Calculated properties

RPBE//r2SCAN+rVV10 predicts that the reaction MoO2(acac)2 → MoO(acac)2* + O* (MoO2(acac)2 = bis(acetylacetonato)dioxomolybdenum) on bare W(110) surface (1.48 nm² supercell) (remark: not checked against measurements; a structure isn't fully relaxed; other bonds change too) has a reaction energy (from the separated reactants to the adsorbed products, with the surface annealed) of -2.55 eV.